Calculated properties

According to HSE06 + a hydrogenic model with r²SCAN's band mass, the Gd_Zn defect in MgZn7Se8 [F-43m] (alloy with ordered site occupancy, 4b crystallographic site with 4 adjacent selenium atoms, 2.47 Å away on average) (remark: the host's gap may be too narrow; this method missed its lab check; 4f levels left out) has a transition level ε(0/+) measured from the VBM of 2.47 eV and a transition level ε(0/+) measured down from the CBM of 0.02 eV.
According to HSE06, B on Be's site in wurtzite BeO [P63mc] (net spin 0 μB at charge -1 and 1 μB at charge -2) (remark: it has rearranged away from the named sites; one charge is never the lowest (negative U)) has a transition level ε(2-/-) measured from the VBM of 8.80 eV and a transition level ε(2-/-) measured down from the CBM of 0.76 eV.
According to rev-vdW-DF2, F on the S sublattice in 2D Janus MoSSe (2H, free-standing monolayer) (remark: such values missed their lab check) has a transition level ε(0/+) measured from the VBM of 0.94 eV, a transition level ε(0/+) measured down from the CBM of 0.67 eV, a (+1/0) charge transition level relative to the vacuum level of -4.92 eV, a transition level ε(-/0) measured from the VBM of 1.86 eV, a transition level ε(-/0) measured down from the CBM of -0.25 eV and a (0/-1) charge transition level relative to the vacuum level of -4.00 eV.
At the DD-r²SCAN level, the Sb_Y defect in bixbyite yttrium sesquioxide (Y site with 6 O ligands, mean bond length 2.28 Å, net spin moment 1 μB when the charge is +1 and 0 μB when it is 0) (remark: one charge is never the lowest (negative U)) shows a transition level ε(0/+) measured from the VBM of 3.37 eV and a transition level ε(0/+) measured down from the CBM of 3.45 eV.
According to r²SCAN with HSE06 band edges, the Gd_Hf defect in hafnium zirconate (HfZrO4) [P-1] (alloy with an ordered atomic arrangement) (remark: the host's gap may be too narrow; the carriers probably lie mostly on the host's atoms; this method missed its lab check; 4f levels left out) has a transition level ε(-/+) measured from the VBM of 0.70 eV and a transition level ε(-/+) measured down from the CBM of 4.67 eV.
According to dielectric-dependent range-separated hybrid r²SCAN, substrate-free 1L 2H-WSe2 containing an intralayer Re interstitial (remark: the same atoms are lower as another defect; its charges may be different centres; a charge is only barely stable; such values missed their lab check) has a transition level ε(+/2+) measured from the VBM of 0.02 eV, a transition level ε(+/2+) measured down from the CBM of 2.56 eV and a (+2/+1) charge transition level relative to the vacuum level of -5.75 eV.
At the G₀W₀@r²SCAN + r²SCAN relaxation energies level, the Mn_i defect in o-hafnium(IV) oxide [Pca2_1] (remark: a lower state may be missing; less sure for a partly filled d or f shell; a charge may not be stable; the host's gap may be too narrow; not converged with the cell's size; not checked against measurements) shows a transition level ε(-/0) measured from the VBM of 4.51 eV, a transition level ε(2-/-) measured from the VBM of 5.72 eV and a transition level ε(3-/2-) measured from the VBM of 5.63 eV.
At the r²SCAN with HSE06 band edges + a polaron self-interaction correction level, the Li_Al defect in rhombohedral perovskite lanthanum aluminium oxide (remark: r2SCAN misplaces the host's 4f levels; a charge may not be stable; the host's gap may be too narrow; the carriers probably lie mostly on the host's atoms) shows a transition level ε(2-/-) measured from the VBM of 0.89 eV and a transition level ε(2-/-) measured down from the CBM of 4.43 eV.
According to G₀W₀@r²SCAN + r²SCAN relaxation energies, the Si_i defect in MgZn3Se4 [P-43m] (alloy with an ordered atomic arrangement) (remark: a lower state may be missing; the guest may have taken a host atom's site; an unsure finite-size correction; the host's gap may be too narrow; not converged with the cell's size; not checked against measurements) has a transition level ε(2+/4+) measured from the VBM of 0.88 eV.
At the HSE06 on r²SCAN geometries level, an Rh atom inserted into amorphous Nb2O5 (ground-state site in each structural model, averaged over models) (remark: not checked against measurements; a learned potential made the glass) shows a transition level ε(+/3+) measured from the VBM of 2.82 eV and a transition level ε(-/+) measured from the VBM of 3.56 eV.
According to r²SCAN+rVV10, antimony atom replacing selenium in a free-standing 1T-SnSe2 monolayer (remark: a shallow level, mostly set by the cell's size; depends on the cell's size; such values missed their lab check) has a transition level ε(0/+) measured from the VBM of 0.77 eV, a transition level ε(0/+) measured down from the CBM of 0.33 eV and a (+1/0) charge transition level relative to the vacuum level of -5.56 eV.
At the r2SCAN level, the (Te_Si + B_Si) complex in c-elemental silicon (μ_tot(q = +1) = 0 μB, μ_tot(q = 0) = 1 μB) (remark: depends on the cell's size; this method missed its lab check) shows a transition level ε(0/+) measured from the VBM of 0.69 eV and a transition level ε(0/+) measured down from the CBM of 0.08 eV.
At the HISS level, In on Sn's site in rutile SnO2 [P42/mnm] (net spin 2 μB at charge +1 and 1 μB at charge 0) (remark: this method missed its lab check) shows a transition level ε(0/+) measured from the VBM of 0.94 eV and a transition level ε(0/+) measured down from the CBM of 3.11 eV.
At the r2SCAN level, the Re_Al defect in wurtzite aluminium nitride (μ_tot(q = +4) = 0 μB, μ_tot(q = +3) = 1 μB) (remark: an unsure charge correction; one charge would lose its carrier to a band; this method missed its lab check) shows a transition level ε(3+/4+) measured from the VBM of -0.32 eV and a transition level ε(3+/4+) measured down from the CBM of 5.22 eV.
According to dielectric-dependent range-separated hybrid r²SCAN, an adatom of Ni on free-standing monolayer GeSe (puckered) (remark: the same atoms are lower as another defect; such values missed their lab check) has a transition level ε(0/+) measured from the VBM of 0.62 eV, a transition level ε(0/+) measured down from the CBM of 2.03 eV, a (+1/0) charge transition level relative to the vacuum level of -4.89 eV, a transition level ε(-/0) measured from the VBM of 1.57 eV, a transition level ε(-/0) measured down from the CBM of 1.09 eV and a (0/-1) charge transition level relative to the vacuum level of -3.95 eV.
According to HSE06, the Fe_Al defect in Al8SbAs7 [F-43m] (ordered alloy, 16e Wyckoff site, mixed As3Sb1 coordination shell, average bond length 2.49 Å) (remark: less sure for a partly filled d or f shell; this method missed its lab check) has a transition level ε(-/0) measured from the VBM of 0.78 eV and a transition level ε(-/0) measured down from the CBM of 0.88 eV.